DFT results

| crystal | case | functional | remark | quadrupole coupling C_Q of ¹⁷O [MHz] | field-gradient asymmetry η |
|---|---|---|---|---|---|
| a-InGaZnO₄ (low density, 5.24 g/cc) | O atom (bonded to 1 In, 1 Ga and 2 Zn; 2.93 Å from the defect) at interstitial H (charge +1; as a hydroxyl; nearest metals Zn at 2.4 Å, In at 2.6 Å, In at 2.9 Å, In at 3.1 Å and Ga at 3.2 Å) | r2SCAN meta-GGA | such values missed their lab check; a learned potential made the glass; the sign means little, as η is near 1 | 2.24 | 0.95 |